{"compound": "alpha-Al2O3", "space_group": "R-3c", "system": "vacancy of O next to interstitial H, charge 0, spin 1/2, about C1 symmetry, nucleus: Al with 5 O at 1.85 to 2.07 Å, 2.72 Å from the atom with the most spin", "method": "DD-PBE0 on HSE06 geometries", "remark": "this charge is never the stable one", "quadrupole coupling eQVzz/h of ²⁷Al [MHz]": 4.58, "net spin on the atom (in its Voronoi cell) [electrons]": 0.150}